{"formula": "vacant O site near the interface of SiO2 on the (110) surface of Si0.75Ge0.25 strained to Si", "case": "layer: amorphous SiO2, distance from interface 2: 2.6 Å, bonded atoms: 2 Si", "xc": "DFT-r2SCAN", "remark": "one site in one model; shallow levels aren't counted", "defect charge q stable over the whole Si0.75Ge0.25 bandgap [e]": 0.00}
{"formula": "In on Si's site with added H near the interface of pseudomorphic Si0.75Ge0.25 on Si(001)", "case": "3.4 Å into the Si from interface 1", "xc": "DFT-r2SCAN", "remark": "one site in one model; shallow levels aren't counted", "defect charge q stable over the whole Si0.75Ge0.25 bandgap [e]": 0.00}